r2SCAN meta-GGA run on GaIn₃N₄ (space group No. 121) finished: calculated minimum vertical band gap = 0.268 eV
HISS run on cubic perovskite barium zirconium oxide finished: calculated minimum vertical band gap = 5.855 eV [observed: smallest direct gap = 5.3 eV (cubic perovskite, Γ-Γ)]
mBEEF run on Al₂AsIn₃P₄ (space group No. 44) finished: calculated minimum vertical band gap = 1.720 eV
HSE06 hybrid DFT run on AlCdCsP₂ (space group No. 12) finished: calculated minimum vertical band gap = 1.776 eV